First-principles data

crystal & system & functional & remark & ²⁹Si A-tensor principal component of least magnitude [MHz] & ²⁹Si principal hyperfine coupling constant (intermediate in magnitude) [MHz] & largest-magnitude principal component of A(²⁹Si) [MHz] \\
\hline
Si (elemental silicon) & Se$_{\mathrm{Si}}$, charge +1, spin 1/2, about Td symmetry, nucleus: Si with 4 Si at 2.34 to 2.36 Å, 2.34 Å from the atom with the most spin, mean of 12 alike & HSE06 & the isotropic part lacks core polarization & 5.02 & 5.03 & 5.71 \\